| compound | symmetry | system | theory | remark | result |
|---|---|---|---|---|---|
| MnBr2 | P6_3mc | 2D sheet, 2 layers | r2SCAN+rVV10 | - | energy of cleavage 0.21 J m-2 |
| Nb6WC2N5 | P1 | V_N^0 defect (site 3 of 5), 28-atom cell, from the pure elements | PET-MAD-S 1.6 (machine-learned potential) | - | ΔE_f 3.64 eV |
| RbBaBr3 | Pmmn | (100) surface, 7.3 Å film | GGA-PBEsol | - | calculated E_g 3.83 eV |
| Ta3Mo4 | R-3m | (0001) face, 19.5 Å film | vdW-DF-cx | doubtful: it includes the strain energy of another functional's geometry | surface formation energy 3.91 J m-2 |